First-principles data

| Compound | Space group | Case | Theory | Remark | Result |
|---|---|---|---|---|---|
| Li<sub>2</sub>SnMoO<sub>6</sub> | R-3, #148 | - | DFT-LDA | without LO-TO splitting | highest-frequency Γ mode without LO–TO splitting 849 cm-1 |
| ReSTe | F-43m, #216 | - | r2SCAN meta-GGA | - | B<sub>0</sub> 80 GPa |
| Ag<sub>3</sub>Pd<sub>3</sub>Sn<sub>2</sub> | Pmm2, #25 | - | AM05 | - | volume per atom 16.9 Å³ per atom |
| MgGa<sub>2</sub>GeN<sub>4</sub> | Pmm2, #25 | - | PBEsol+D3 | - | volume per atom 11.7 Å³ per atom |
| In<sub>2</sub>AgCu | P-6m2, #187 | - | DFT (PBEsol) | - | N(E) within ~0.2 eV of E<sub>F</sub> 0.338 states/eV per atom; Fermi-surface average of v<sub>F</sub> 9.912 10⁵ m/s; modulus of rigidity (Hill average) 16.22 GPa; VRH Young's modulus 45.57 GPa; single-crystal elastic constant C11 87.25 GPa; single-crystal elastic constant C12 73.05 GPa |
| K<sub>3</sub>YNi<sub>2</sub>O<sub>6</sub> | Pnnm, #58 | - | PBE+U | - | unit-cell parameter a 7.090 Å; b 10.48 Å; lattice constant c 6.047 Å |
| BaSnSTe | Pmm2, #25 | - | DFT (PBEsol) | - | ρ 5.220 g/cm3; mean NN distance 2.894 Å; unit-cell parameter a 4.296 Å; b 5.716 Å; lattice constant c 10.77 Å; mean distance d<sub>avg</sub> of the 5 nearest atoms from the Sn site 2.946 Å |
| MoRu<sub>2</sub>Al | Fm-3m, #225 | at 6 GPa | r2SCAN+rVV10 | - | N(E) within ~0.2 eV of E<sub>F</sub> 0.856 states/eV per atom; Fermi-surface average of v<sub>F</sub> 2.627 10⁵ m/s |